{"compound": "SrP2O6", "space_group": "C2/m", "method": "r2SCAN+D3(BJ)-ATM", "lowest optical phonon frequency at Γ (imaginary shown as negative) [cm⁻¹]": -194.1, "mean clamped-ion dielectric constant": 3.148, "orientationally averaged refractive index in the long-wavelength limit": 1.774, "measured": "SrP2O6 (amorphous): refractive index = 1.5614 (at 546 nm)"}
{"compound": "TiNi2", "space_group": "Fd-3m", "system": "+1.6% uniaxial strain along [001], other dimensions held", "method": "EAM (force field)", "lowest optical phonon frequency at Γ (imaginary shown as negative) [cm⁻¹]": 81.53}
{"compound": "Sc4PAs3", "space_group": "Cmmm", "system": "+3% uniaxial strain along [010]", "method": "GGA-PBEsol", "lowest optical phonon frequency at Γ (imaginary shown as negative) [cm⁻¹]": 110.3}
{"compound": "A15 AuV3", "system": "(110)-plane biaxial strain: -0.8%", "method": "PET-MAD-S 1.6 (machine-learned potential)", "lowest optical phonon frequency at Γ (imaginary shown as negative) [cm⁻¹]": 74.95}
{"compound": "AlLu2ScO6", "space_group": "C2/m", "method": "GGA-PBEsol", "lowest optical phonon frequency at Γ (imaginary shown as negative) [cm⁻¹]": -69.47, "mean clamped-ion dielectric constant": 4.531, "orientationally averaged refractive index in the long-wavelength limit": 2.129}
{"compound": "Ti2HfSiC4", "space_group": "P3m1", "system": "(0001)-plane biaxial strain: +1.6%", "method": "GGA-PBEsol", "lowest optical phonon frequency at Γ (imaginary shown as negative) [cm⁻¹]": 83.89}
{"compound": "Al3PAsSb", "space_group": "Cm", "method": "SevenNet-0 (machine-learned potential)", "lowest optical phonon frequency at Γ (imaginary shown as negative) [cm⁻¹]": 50.29}
{"compound": "CoGeN2", "space_group": "P63/mmc", "method": "PET-OMat-S (machine-learned potential)", "lowest optical phonon frequency at Γ (imaginary shown as negative) [cm⁻¹]": 72.82}
{"compound": "LiAgSrSi2", "space_group": "I-4m2", "method": "GGA-PBEsol", "lowest optical phonon frequency at Γ (imaginary shown as negative) [cm⁻¹]": 109.5, "e-ph resistivity at 300 K (I ∥ ab) [μΩ·cm]": 16.73, "phonon resistivity ρph parallel to c at T = 300 K [μΩ·cm]": 11.73, "electron-phonon interaction constant lambda": 0.293, "mean free path le of conduction electrons at 300 K [nm]": 11.11}
{"compound": "AgNi3Co2", "space_group": "P4/mmm", "method": "r²SCAN", "lowest optical phonon frequency at Γ (imaginary shown as negative) [cm⁻¹]": 85.08}
{"compound": "TiPd2", "space_group": "I4/mmm", "system": "+2% uniaxial strain along [100]", "method": "PET-OMAD-S (machine-learned potential)", "lowest optical phonon frequency at Γ (imaginary shown as negative) [cm⁻¹]": 137.6}
{"compound": "yttrium orthoniobate", "space_group": "P2/c", "system": "-1.2% uniaxial strain parallel to [100]", "method": "HISS", "lowest optical phonon frequency at Γ (imaginary shown as negative) [cm⁻¹]": 140.7}